First-principles data

HfAu2Zn8 (space group Immm) by r²SCAN => bulk resistivity times mean free path along the axis where the product is largest 31.2 ×10⁻¹⁶ Ω m²
Hf1 Ir1 Pt1 Zn1 (space group I-4m2, no. 119) by r²SCAN => bulk resistivity times mean free path along the axis where the product is largest 33.1 ×10⁻¹⁶ Ω m²
Al12 La1 Pd6 (space group R-3m, no. 166) by r²SCAN => bulk resistivity times mean free path along the axis where the product is largest 27.9 ×10⁻¹⁶ Ω m²
Al2 C1 Fe2 Y2 (space group C2/m, no. 12) by r²SCAN => bulk resistivity times mean free path along the axis where the product is largest 104 ×10⁻¹⁶ Ω m²
Bi1 Sb2 Y3 (space group Immm, no. 71) by r2SCAN+rVV10 => bulk resistivity times mean free path along the axis where the product is largest 74.0 ×10⁻¹⁶ Ω m²
Al3 Ga1 Sr1 (space group I4mm, no. 107) by r²SCAN => bulk resistivity times mean free path along the axis where the product is largest 47.5 ×10⁻¹⁶ Ω m²
W3MnB4 (space group Pmm2) by r²SCAN => bulk resistivity times mean free path along the axis where the product is largest 16.0 ×10⁻¹⁶ Ω m², transport spin polarisation -21 %
Au3 Cu8 Sc1 (space group P3m1, no. 156) by r²SCAN => bulk resistivity times mean free path along the axis where the product is largest 17.3 ×10⁻¹⁶ Ω m²
MgRuCuZn (space group Pmmm) by r²SCAN => bulk resistivity times mean free path along the axis where the product is largest 26.1 ×10⁻¹⁶ Ω m²
Al2 Pd3 Sr1 (space group P6/mmm, no. 191) by r²SCAN => bulk resistivity times mean free path along the axis where the product is largest 64.0 ×10⁻¹⁶ Ω m²
Au4 Ba3 Zn2 (space group C2/m, no. 12) by r²SCAN => bulk resistivity times mean free path along the axis where the product is largest 21.0 ×10⁻¹⁶ Ω m²
Ca6 N1 Pt2 (space group P21/c, no. 14) by r²SCAN => bulk resistivity times mean free path along the axis where the product is largest 49.7 ×10⁻¹⁶ Ω m²
Ba3 O9 Pd2 Y1 (space group P-3m1, no. 164) by r²SCAN => bulk resistivity times mean free path along the axis where the product is largest 53.6 ×10⁻¹⁶ Ω m², transport spin polarisation -100 %
As1 C1 Hf1 Ta1 (space group P-6m2, no. 187) by r²SCAN => bulk resistivity times mean free path along the axis where the product is largest 58.7 ×10⁻¹⁶ Ω m²
Mn5 Te8 (space group C2/m, no. 12) by r2SCAN+rVV10 => bulk resistivity times mean free path along the axis where the product is largest 33.1 ×10⁻¹⁶ Ω m², transport spin polarisation 90 %
Hf6Si2P (space group P-62m) by r²SCAN => bulk resistivity times mean free path along the axis where the product is largest 83.7 ×10⁻¹⁶ Ω m²